According to SevenNet-l3i5 (machine-learned potential), the rhombohedral NaNdSe2(11-20) surface (R-3m, #166) (6.3 Å thick film) has a surface formation energy of 0.75 J m⁻². According to DFT-r2SCAN, Mg3BePo4 (P-43m) has an electron effective mass of 0.11 m_0. According to r2SCAN+D3(BJ)-ATM, the cubic AlCuIrTi(110) surface (F-43m, #216) (6.4 Å thick film) has a DOS near EF (about ±0.2 eV) of 0.711 states/eV per atom. According to DFT-r2SCAN, the orthorhombic CHf2Ni(110) surface (Cmcm, #63) (6.5 Å thick film) has a DOS near EF (about ±0.2 eV) of 0.559 states/eV per atom. At the WC level, a (110) film of Nb2WMo (about 9 Å thick, with Ta for the outermost Mo) shows a vacuum work function of 4.95 eV. At the DFT-r2SCAN level, the (110) surface of NiAg8 (I4/mmm) (12.0 Å film) shows a mean nearest-neighbor separation of 2.782 Å, a film thickness measured between the outermost atomic centers of 9.990 Å and a shortest nearest-neighbor distance of 2.763 Å. According to optB88-vdW, the rhombohedral KLaS2(11-20) surface (R-3m, #166) (12.7 Å thick film) (remark: doubtful: it includes the strain energy of another functional's geometry) has a surface formation energy of 0.84 J m⁻². According to DFT (LDA), tetragonal Mg2ScY3 (P4/mmm, #123) (remark: doubtful: it includes the strain energy of another functional's geometry) has a ΔHf of 0.00 eV per atom. According to SCAN, H_i^{0} in orthorhombic Mo3ReS4Se4 (Pmm2, #25) (simulation box of 24 atoms) has a DOS near EF (about ±0.4 eV) of 0.402 states/eV per atom. According to DFT-PBEsol, monoclinic C2N2S4Sc3Y5 (Cm, #8) has a DOS near EF (about ±0.4 eV) of 0.237 states/eV per atom and an energy of mixing ΔE_mix (reference states: Y4CNS2 and Sc4CNS2, both in space group P2/m) of 32.39 meV/atom. According to DFT-PBEsol, the monoclinic CS2Se3Y6(100) surface (C2/m, #12) (9.5 Å thick film) has a vacuum work function of 3.45 eV. At the DFT-r2SCAN level, Mg_Al in B8 AlP (1 of 18 replaced) shows a DOS near EF (about ±0.4 eV) of 0.220 states/eV per atom.